First-principles data

Q: What does LAK on r2SCAN geometries give for an O atom (neighbours Zn at 1.93 Å (which has 4 O), Zn at 2.07 Å (3 O), In at 2.16 Å (6 O), In at 2.41 Å (6 O); 3.54 Å from the defect) at an O vacancy (charge 0; the missing O was bonded to 1 In and 2 Zn; nearest metals Zn at 1.7 Å, In at 1.8 Å, Zn at 2.4 Å, In at 3.5 Å and In at 3.5 Å) in non-crystalline In-Zn oxide of metal composition In:Zn = 2:1 (remark: such values missed their lab check; a learned potential made the glass; includes a lasting rearrangement of the glass)?
A: The quadrupole coupling C_Q of ¹⁷O is -1.53 MHz and the field-gradient asymmetry η is 0.18.

Q: What does LAK on r2SCAN geometries give for an O atom (neighbours Ga at 1.88 Å (which has 4 O), Ga at 1.93 Å (4 O), In at 2.13 Å (6 O); 1.45 Å from the defect) at an O vacancy (charge +2; the missing O was bonded to 1 In and 2 Ga; nearest metals Ga at 1.7 Å, In at 2.3 Å, Ga at 2.9 Å, Ga at 3.0 Å and In at 3.5 Å) in amorphous 3:2:1 indium-gallium-zinc oxide (remark: such values missed their lab check; a learned potential made the glass)?
A: The quadrupole coupling C_Q of ¹⁷O is 5.93 MHz and the field-gradient asymmetry η is 0.58.

Q: What does DFT (r2SCAN) give for an O atom (bonded to 1 In, 1 Ga and 1 Zn; to 1 In, 1 Ga and 2 Zn without the defect; 3.25 Å from the defect) at an O vacancy with one H 4.2 Å away (charge -1; as H on metal; the missing O was bonded to 2 In and 2 Ga; the metals nearest to the vacant site are In at 1.6 Å, Zn at 1.8 Å, Ga at 1.9 Å, Ga at 3.1 Å and Ga at 3.6 Å) in amorphous 2:3:1 indium-gallium-zinc oxide (remark: such values missed their lab check; a learned potential made the glass; it may ionize in a larger cell; metals trap two of the electrons, and in HSE06 such forms are almost never as stable as charge +1)?
A: The quadrupole coupling C_Q of ¹⁷O is 5.69 MHz and the field-gradient asymmetry η is 0.32.

Q: What does HSE06 on r2SCAN geometries give for an O atom (bonded to 2 Ga and 1 Zn; 2.85 Å from the defect) at interstitial H (charge +1; as a hydroxyl; nearest metals Ga at 2.5 Å, In at 2.6 Å, In at 2.7 Å, Ga at 2.9 Å and Zn at 3.0 Å) in amorphous 1:1:2 indium-gallium-zinc oxide (remark: such values missed their lab check; a learned potential made the glass)?
A: The quadrupole coupling C_Q of ¹⁷O is 4.18 MHz.